Formula, Symmetry, Case, Theory, Work function [eV]
NbS2, #141, "(001) facet, 4.8 Å thin film", DFT-PBEsol, 4.9